[r2SCAN + spin-orbit coupling] C1 Re2 Si2 Th2 (C2/m), mobile holes (h⁺) (remark: The undoped crystal's own electrons and holes change the coefficient by 10 μV/K or more up to 10²¹ per cm³ at 300 K, up to 10²¹ at 600 K and up to 10²¹ at 900 K, and the second set's often at heavier doping and lower temperature too. Those values, of which some even have their sign reversed, hang on the overlap, and on giving electrons and holes the same relaxation time. r2SCAN can close a real gap. HSE06 gives these bands no gap): highest power factor over relaxation time (300 K) = 1.7 ×10¹⁰ W/(m K² s), highest power factor over relaxation time (600 K) = 2.6 ×10¹⁰ W/(m K² s), highest power factor over relaxation time (900 K) = 2.7 ×10¹⁰ W/(m K² s)
[r2SCAN+rVV10] Ba2ZnBiAs (P21/m), at 300 K: cubic forces at classical thermal displacements percent of harmonic = 22, four phonon percent of heat carrying phonons scattering = 11, tunnelling percent of conductivity = 6